Crystal & System & Method & Mg–O distance (center to ligand) [Å] & O–Mg–O angle [deg] \\
\hline
gaseous Mg(OiPr)2⁻ & doublet, anion of: diisopropoxomagnesium & ωB97X-D3(BJ) & 1.880 & 122 \\